Simulation summary

4H-SnSe2 (P63mc), at 300 K by r2SCAN+rVV10 -> median group velocity of heat-carrying phonons along the direction of lowest thermal conductivity 1.2 km/s, median heat-carrier lifetime in the least thermally conductive direction 73 ps
monoclinic Cs1 Lu1 O8 W2 (P2/c), at 300 K by r2SCAN meta-GGA -> median group velocity of heat-carrying phonons along the direction of lowest thermal conductivity 0.84 km/s, median heat-carrier lifetime in the least thermally conductive direction 10 ps
tetragonal Cl2 Cu1 O2 Sr2 (I4/mmm), at 300 K by r2SCAN meta-GGA -> median group velocity of heat-carrying phonons along the direction of lowest thermal conductivity 1.1 km/s, median heat-carrier lifetime in the least thermally conductive direction 5.7 ps
Al4TiO8 (C2/m), at 300 K by r2SCAN meta-GGA -> median group velocity of heat-carrying phonons along the direction of lowest thermal conductivity 3.1 km/s, median heat-carrier lifetime in the least thermally conductive direction 8.7 ps
CrTeS4 (P2/m), at 300 K by r2SCAN+rVV10 -> median heat-carrier speed in the most thermally conductive direction 2.7 km/s, median relaxation time τ of the heat carriers in the direction of maximum thermal conductivity 14 ps
monoclinic Ag1 Sr1 Te3 Y1 (P2₁/m), at 300 K by r2SCAN+rVV10 -> median group velocity of heat-carrying phonons along the direction of lowest thermal conductivity 1.3 km/s, median heat-carrier lifetime in the least thermally conductive direction 24 ps
monoclinic B4 Bi1 Mn3 O12 (C2), at 600 K by r2SCAN+U -> median group velocity of heat-carrying phonons along the direction of lowest thermal conductivity 1.8 km/s, median heat-carrier lifetime in the least thermally conductive direction 4.3 ps
monoclinic Fe1 O6 Si2 Zn1 (C2/c), at 300 K by r2SCAN+U -> median heat-carrier speed in the most thermally conductive direction 2.7 km/s, median relaxation time τ of the heat carriers in the direction of maximum thermal conductivity 7.6 ps